Calculated properties

initially bare wurtzite ZnO(10-10), after adsorbing 6.0 HBr per nm² (1.34 nm² cell) was studied in r2SCAN+rVV10 (remark: a rebuilt layer, which a real surface needn't reach; from a provisional projection), where its average Br–Zn ICOHP of added Br bonded to 1 Zn equals -2.20 eV and its mean BO(Br–Zn) by ICOBI, added Br bonded to 1 Zn equals 0.37.